DFT results

MACE-MPA-0 (machine-learned potential) gives monoclinic MgCuInTeS2 (Cm, monoclinic) a Voigt–Reuss–Hill shear modulus of 17.92 GPa, a Young's modulus E in the Hill approximation of 48.28 GPa, a Γ-point frequency of the computational cell's topmost phonon branch of 295.8 cm-1, an enthalpy of mixing ΔH_mix from the Cm end members MgCuInTe3 and MgCuInS3 of 14.86 meV/atom, a VRH Poisson's ratio of 0.347 and an isotropic aggregate V_P of 4.221 km s⁻¹. r²SCAN predicts that rhombohedral HfV2C2 (R-3m, rhombohedral) has a c-axis resistivity–mean free path product of 21.73 10⁻¹⁶ Ω m².